monoclinic B6As5Sb (No. 8) | PBEsol (remark: doubtful) | CBM effective mass: 0.29 m_0